First-principles data

ScIn2Hf4N7 in C2/m, Ge replacing In, substituted fraction x = 1/4 by DFT-r2SCAN -> lattice parameter along the a axis 14.07 Å, unit-cell parameter b 3.214 Å, c 7.944 Å, mean distance between the dopant and its 6 nearest neighbours 2.381 Å, ΔV_atom/V_atom 0.335 %
GeBiTe3 in P-1, Ga replacing Ge, substituted fraction x = 1/6 by r²SCAN+SOC (remark: doubtful: it includes the strain energy of another functional's geometry) -> substitution energy E_sub -0.81 eV
RuI3 in P-31m, 2D sheet, 2-layer slab by DFT (LDA) -> total magnetic moment per atom 0.00 μ_B/atom
NiAs-type TiSe in P6_3/mmc by GFN1-xTB (tight binding) -> density of electronic states g(E) within roughly 0.4 eV on either side of the Fermi level 3.800 states/eV per atom
MgSnN2 in I-42d by DFT-PBEsol (remark: without LO-TO splitting) -> maximum zone-center phonon frequency (no LO-TO splitting) 636 cm⁻¹
MnRh5In4 in P4/mmm, (101) face, slab thickness = 6.2 Å by DFT-PBEsol -> total magnetic moment per atom 0.45 μ_B/atom
Sb6S3Se2Te4 in Cm, 2D sheet, 1L by HSEsol -> computed VBM–CBM gap 0.99 eV
Pd4Pt4Si in Cm by PET-MAD-S 1.6 (machine-learned potential) (remark: doubtful: the cell and its end members may not have kept one structure) -> enthalpy of mixing ΔH_mix from the I4/mmm end members Pd8Si and Pt8Si -38.24 meV atom⁻¹
TaVWSi6 in Fmm2, (110) face, slab thickness = 7.9 Å by DFT-r2SCAN -> specific surface energy 2.40 J/m²
Na3LiB4C4 in P-6m2 by HSEsol -> bulk modulus B_0 150 GPa
Sr3ScTa2O9 in P-3m1, neutral Sc antisite on the Sr site (site 1 of 2), 30-atom host supercell by DFT-HSE06 -> density of electronic states g(E) within roughly 0.4 eV on either side of the Fermi level 0.249 states/eV per atom
La3IrPt2 in C2/m by r²SCAN+rVV10 -> density of electronic states g(E) within roughly 0.4 eV on either side of the Fermi level 0.582 states/eV per atom
La3YO6 in P-6m2, Cl replacing O, substituted fraction x = 1/18 by DFT (LDA) -> computed maximum gap around the Fermi energy 1.539 eV, computed energy separation between the highest filled and lowest empty states 0.000 eV
TiPdNi4 in F-43m, neutral Pd antisite on the Ti site, 24-atom cell, μ_i = μ_i(pure element) by OFR2 (remark: doubtful: it includes the strain energy of another functional's geometry) -> defect formation enthalpy ΔH_f 2.43 eV
Zr3RhNi2Ga3 in P-62m, (10-10) face, slab thickness = 12.0 Å by DFT-r2SCAN -> average nearest-neighbor distance 2.560 Å, z_max − z_min of the slab's atomic positions 10.51 Å, shortest nearest-neighbor distance 2.497 Å
Sc4PAsSb2 in P2/m, Sn replacing As, substituted fraction x = 1/4 by PET-MAD-S 1.6 (machine-learned potential) -> substitution energy E_sub 2.54 eV
Ti5Te4 in I4/m, neutral vacant Te site, 27-atom host supercell by revTPSS -> density of electronic states g(E) within roughly 0.4 eV on either side of the Fermi level 0.999 states/eV per atom
stannite Cu2HgGeS4 in I-42m by optB88-vdW -> computed energy separation between the highest filled and lowest empty states 0.047 eV
TaNbMnB4 in Imm2, (010) face, slab thickness = 6.4 Å by DFT-PBEsol -> density of electronic states g(E) within roughly 0.2 eV on either side of the Fermi level 0.566 states/eV per atom, spin polarization near the Fermi level -1.35 %, largest local spin magnetic moment μ_spin 2.928 μB
CaLa2RhS6 in R-3 by DFT-r2SCAN -> volume 23.0 Å^3/atom
MnRh6Al5 in Cmmm, (010) face, slab thickness = 18.9 Å by DFT-PBEsol -> density of electronic states g(E) within roughly 0.2 eV on either side of the Fermi level 0.350 states/eV per atom, spin polarization near the Fermi level 18.61 %, largest local spin magnetic moment μ_spin 3.658 μB
InBSb2 in P3m1, (11-20) face, slab thickness = 4.0 Å by DFT-PBEsol -> E_vac − E_CBM 4.31 eV
TiIr2 in C2/m, Fe replacing Ir (next to 7 Ir and 5 Ti), substituted fraction x = 1/24 by DFT-r2SCAN -> density of electronic states g(E) within roughly 0.4 eV on either side of the Fermi level 0.577 states/eV per atom, spin polarization near the Fermi level -1.95 %, total magnetization of the cell 1.98 μB, largest local spin magnetic moment μ_spin 2.705 μB
Sr2NiO3Cl in P4/nmm, (100) face, slab thickness = 3.8 Å by r²SCAN+rVV10 -> density of electronic states g(E) within roughly 0.2 eV on either side of the Fermi level 0.366 states/eV per atom, spin polarization near the Fermi level 21.68 %, largest local spin magnetic moment μ_spin 0.906 μB